unsupported (001) nanosheet comprising 6 cationic layers of m-HfO2 (P21/c), each surface carrying 1 added NH3 per 26 Å² / r2SCAN+rVV10 (remark: the same calculation in HSE06 missed its lab check; sensitive to the arrangement of H; the k-mesh can miss a band edge) / IP (bulk VBM, higher-vacuum-level side): 6.52 eV / bulk-referenced ionization potential on the side with the lower vacuum level: 6.34 eV
free-standing Hf0.5Zr0.5O2 slab (parent phase: tetragonal P42/nmc, orientation: (001), cation layers: 6), 1 HCl adsorbed on each side of the slab per 26 Å² cell, Hf and Zr on alternating planes, indexed to a 3.6 × 3.6 × 5.2 Å bulk cell / one-shot HSE06 on r2SCAN+rVV10 orbitals and geometries (remark: not checked against measurements; the film left that phase as it relaxed, and what it became depends on the search; sensitive to the arrangement of H; the k-mesh can miss a band edge) / ionisation energy (mean of both faces): 8.59 eV / EA (average of both surfaces): 3.50 eV / calculated bandgap (counting any surface states): 5.08 eV
freestanding ZrO2 membrane with (100) faces and 6 cation layers, derived from the polar oIII polymorph (Pca2_1), without surface passivation, polar axis along [001] / r2SCAN+rVV10 (remark: the same calculation in HSE06 missed its lab check; the k-mesh can miss a band edge) / ionisation energy I from bulk Ev (mean of top and bottom faces): 7.78 eV
self-standing TiO2(001) film of 6 cationic layers derived from the bulk brookite structure, reference cell for hkl: 9.2 × 5.4 × 5.1 Å, adsorbate loading per face: 5 H2O per 50 Å² / one-shot HSE06 on r2SCAN+rVV10 orbitals and geometries (remark: not checked against measurements; some molecules are loosely bound and turn easily; sensitive to the arrangement of H; the k-mesh can miss a band edge) / ionisation energy on the higher-vacuum-level side: 7.48 eV / E_vac − E_VBM at the surface with the lower E_vac: 6.74 eV